First-principles data

Within PBE+D3, the Se<sub>As</sub> defect (site 1 of 4) in Ga<sub>5</sub>PAs<sub>4</sub> (Cm, monoclinic) (1-in-20 replacement) (remark: doubtful: it includes the strain energy of another functional's geometry) is found to have a substitution energy E<sub>sub</sub> of 0.06 eV.
The Sb<sub>Mn</sub> defect in manganese sulfide MnS (R-3m, rhombohedral) (1-in-14 replacement) was studied in GGA-PBEsol, where its substitution energy E<sub>sub</sub> equals 1.72 eV.